First-principles data

Calculations on an O atom (bonded to 4 In at 2.18 to 2.30 Å) in a-In-Zn-O (cation ratio In:Zn = 5:1) (quenched structure 6, no defects) with HSE06 on r2SCAN geometries (remark: such values missed their lab check; a learned potential made the glass) yield a ¹⁷O NMR quadrupolar coupling parameter C_Q of 1.87 MHz.

With r²SCAN, we obtain for an O atom (bonded to 1 In and 2 Ga; 3.06 Å from the defect) at an O vacancy holding two H (charge 0; as two H on metals; the missing O was bonded to 2 Ga and 1 Zn; nearest metals Ga at 1.8 Å, Ga at 2.4 Å, Zn at 2.6 Å, Ga at 3.0 Å and Ga at 3.6 Å) in a-In–Ga–Zn–O with cation ratio In:Ga:Zn = 1:4:1 (remark: such values missed their lab check; a learned potential made the glass; includes a lasting rearrangement of the glass) a ¹⁷O NMR quadrupolar coupling parameter C_Q of 4.97 MHz and a quadrupolar asymmetry of 0.34.

Calculations on an O atom (bonded to 4 In; 3.77 Å from the defect) at an O vacancy (charge 0; the missing O was bonded to 3 In and 1 Ga; nearest metals In at 2.0 Å, In at 2.1 Å, In at 2.1 Å, Ga at 2.3 Å and Ga at 4.0 Å) in a-In-Ga-O (cation ratio In:Ga = 2:1) with r²SCAN (remark: such values missed their lab check; a learned potential made the glass; it may ionize in a larger cell) yield a ¹⁷O NMR quadrupolar coupling parameter C_Q of -1.93 MHz and a quadrupolar asymmetry of 0.80.

With HSE06 on r2SCAN geometries, we obtain for an O atom (bonded to 3 Ga at 1.85 to 1.91 Å) (the higher in coupling of 2 such) in a-In-Ga-O (cation ratio In:Ga = 1:5) (quenched structure 5, no defects) (remark: such values missed their lab check; a learned potential made the glass) a ¹⁷O NMR quadrupolar coupling parameter C_Q of 6.42 MHz.